Simulation summary

crystal & case & theory & remark & result \\
\hline
substitutional Sn on the Ni sublattice at the Σ9 (221)/[1$\bar{1}$0] STGB in CsCl-type NiAl & one solute atom per 0.74 nm² & DFT-PBEsol & not checked against measurements & impurity segregation energy at the most favourable site with respect to a substitutional lattice site in bulk NiAl (negative = exothermic) -1.79 eV \\
substitutional Ta on Al sites at the NiAl(110)/O-terminated α-quartz SiO$_2$(0001) coincidence interface & substituting on the most open Al site, one solute atom per 1.74 nm², matched at 15:8 surface cells, rotated by 30°, SiO2 strained by 2.9% and 0.8% & DFT-r2SCAN & not checked against measurements; an idealized interface, with no sites tried inside the SiO2; the partner has distorted & bulk-to-segregation-site energy difference for the solute, substitutional in bulk NiAl as reference (negative = exothermic segregation) -0.30 eV \\
interfacial P replacing Al in the CSL-matched NiAl(110)/AlN(000$\bar{1}$) interface with N-terminated wurtzite AlN & one solute atom per 0.93 nm², matched at 8:11 surface cells, rotated by 12.4°, AlN strained by 3.7% and -2.7% & RPBE & not checked against measurements; an idealized interface, with no sites tried inside the AlN & impurity segregation energy at the most favourable site with respect to a substitutional lattice site in bulk NiAl (negative = exothermic) -1.08 eV \\